Computed values

In$_{3}$GaN$_{4}$ (R$\bar{3}$m), neutral V$_\text{N}$ (next to 3 Ga and 3 In), 32-atom cell
functional: TPSS
theoretical gap between the highest occupied and lowest unoccupied levels: 0.000 eV

In$_{2}$AlAsSb$_{2}$ (I$\bar{4}$m2)
functional: AM05
theoretical gap between the highest occupied and lowest unoccupied levels: 0.034 eV

Hf$_{4}$S$_{5}$Se$_{3}$ (P3m1), Nb$_\text{Hf}$ (site 2 of 4), 1 in 12
functional: HSE06+D3(BJ)
theoretical gap between the highest occupied and lowest unoccupied levels: 0.000 eV

calcium pyroniobate (Ca$_{2}$Nb$_{2}$O$_{7}$) (Fd$\bar{3}$m), C$_\text{O}$ (next to 4 Ca), 1 in 28
functional: HSE06 hybrid DFT
theoretical gap between the highest occupied and lowest unoccupied levels: 0.497 eV
total magnetic moment per cell: 2 μB
largest atomic spin magnetic moment: 0.761 μB

La4P3Sb (Pmmm)
functional: HSE06 hybrid DFT
theoretical gap between the highest occupied and lowest unoccupied levels: 0.037 eV

Ga$_{2}$TeSe (P$\bar{6}$m2), neutral V$_\text{Te}$, 32-atom cell
functional: rev-vdW-DF2
theoretical gap between the highest occupied and lowest unoccupied levels: 0.113 eV

Ba$_{3}$Hf$_{2}$ZrO$_{9}$ (P$\bar{3}$m1), Bi$_\text{Hf}$, 1 in 6
functional: PBE0
theoretical gap between the highest occupied and lowest unoccupied levels: 2.038 eV
total magnetic moment per cell: 1 μB
largest atomic spin magnetic moment: 0.194 μB

Ba$_{2}$YInSe$_{5}$ (P2$_{1}$), As$_\text{Se}$ (next to 1 Y), 1 in 20
functional: HSE06 hybrid DFT
theoretical gap between the highest occupied and lowest unoccupied levels: 0.913 eV
total magnetic moment per cell: 1 μB
largest atomic spin magnetic moment: 0.505 μB

silicon(IV) oxide (SiO$_{2}$) (C2/c), Re$_\text{Si}$ (site 1 of 2), 1 in 18
functional: RS-DDH
theoretical gap between the highest occupied and lowest unoccupied levels: 5.159 eV
total magnetic moment per cell: 1 μB
largest atomic spin magnetic moment: 0.540 μB

hexagonal Cs4RbKSb2 (P-6m2, No. 187)
functional: DFT (PBEsol)
theoretical gap between the highest occupied and lowest unoccupied levels: 0.194 eV

CsRb$_{3}$Cu$_{2}$As$_{2}$ (Pm), Sn$_\text{As}$ (9-fold site), 25% Sn
functional: TASK
theoretical gap between the highest occupied and lowest unoccupied levels: 0.722 eV

Ga$_{4}$PAs$_{2}$Sb (P3m1), Sn$_\text{Sb}$ (site 1 of 2), 1 in 6
functional: HSE06 hybrid DFT
theoretical gap between the highest occupied and lowest unoccupied levels: 0.000 eV

Co8Ge3Si5 (R3)
functional: DFT-LDA
theoretical gap between the highest occupied and lowest unoccupied levels: 0.000 eV

TiCoCuSn (F$\bar{4}$3m), As$_\text{Sn}$, 1 in 8
functional: r2SCAN meta-GGA
remark: doubtful: the moment doesn't fit the electron count, so bands are partly filled on this k-mesh
theoretical gap between the highest occupied and lowest unoccupied levels: 0.000 eV

NiCuC$_{4}$N$_{4}$, neutral C$_\text{N}$ in a sheet, 20-atom cell
functional: HSE06 hybrid DFT
theoretical gap between the highest occupied and lowest unoccupied levels: 1.325 eV
total magnetic moment per cell: 1 μB
largest atomic spin magnetic moment: 0.724 μB

Cd$_{3}$Se$_{2}$Te (Imm2), Bi$_\text{Se}$, 1 in 10
functional: DFT-LDA
theoretical gap between the highest occupied and lowest unoccupied levels: 0.000 eV